Computed values

the reaction SiCl4* → SiCl3* + Cl* on Si-terminated tetragonal WSi2(112) precovered with 4.0 N(CH3)2 per nm², 1.24 nm² cell
functional: rev-vdW-DF2
remark: the barrier may be too low, as DFT didn't follow the whole path
Cl-Si distance in the transition state (breaking bond): 2.80 Å
magnitude of the transition state's imaginary frequency (rigid slab): 23 cm-1
net Bader charge on the adsorbate in the transition state: -0.84 e
zero-point correction to the forward barrier: -0.05 eV